Calculated properties

## alpha-quartz O$_{2}$Si, Fe interstitial defect (Fe$_{i}$), charge +2, spin 2, about C1 symmetry, nucleus: O with 2 Si at 1.64 to 1.66 Å, 2.46 Å from the atom with the most spin
DD-PBE0 on HSE06 geometries results
isotropic ¹⁷O hyperfine coupling a: -5.12 MHz
axial ¹⁷O hyperfine coupling b (A∥ = a + 2b): -1.45 MHz
quadrupole coupling eQVzz/h of ¹⁷O: -4.99 MHz
net spin on the atom (in its Voronoi cell): 0.021 electrons

## m-HfO$_{2}$, Ru interstitial defect (Ru$_{i}$), charge +3, spin 1/2, about Ci symmetry, nucleus: O with 3 Hf at 2.06 to 2.08 Å, 3.7 Å from the atom with the most spin, mean of 2 alike
r2SCAN on HSE06 geometries results
remark: in a test radical the isotropic part was over 25% off the all-electron value
isotropic ¹⁷O hyperfine coupling a: -1.28 MHz
axial ¹⁷O hyperfine coupling b (A∥ = a + 2b): -0.96 MHz